crystal; symmetry; case; theory; modulus of rigidity [GPa]; Young's modulus E [GPa]
HfCuSi2; P4/nmm; -; r2SCAN; 94; 231
cubic K3Sb; Fm-3m; -; r2SCAN+rVV10; 9; 22
Cr2MgB2; I4/mmm; NSP calculation; r2SCAN; 77; 205
MnCu4Se4; C2/m; -; r2SCAN; 21; 56
full-Heusler MnNi2Ge; -; -; r2SCAN; 35; 99
RbMnF4·H2O; C2/c; -; r2SCAN+U; 13; 33
stannite CdCu2SiTe4; -; -; r2SCAN+rVV10; 24; 62
CoNb2; I4/mcm; -; r2SCAN; 67; 182
AlCu3S4; I-42m; -; r2SCAN; 23; 63
orthorhombic neodymium chromite; -; -; r2SCAN+U; 100; 255
SrSi6N8; Imm2; -; r2SCAN+rVV10; 110; 269
B1 calcium sulfide; -; -; r2SCAN; 43.3; 105
MgCdSi2P4; I-4; -; r2SCAN; 40; 104
FeW2B2; Immm; -; r2SCAN; 200; 496
IrSc3O; Cmcm; -; r2SCAN; 55.2; 145
ZnCa2Ge3; P63/mmc; -; r2SCAN; 37.8; 93
Al5As2PSe3; Pmm2; -; r2SCAN; 32; 79
GaTeCl; Pnnm; -; r2SCAN+rVV10; 15; 38
Y2SiTe; R-3m; -; r2SCAN+rVV10; 43; 105
Sc2GeSe; I41/amd; -; r2SCAN; 55; 134
TaNi9Sb2; P4/mmm; -; r2SCAN; 84; 221
dicesium trisulfide (Cs2S3); Cmc21; -; r2SCAN; 6; 16
Zn2CaAs2; P-3m1; -; r2SCAN+rVV10; 42; 104
VY3O6; Cmc21; -; r2SCAN+U; 64; 167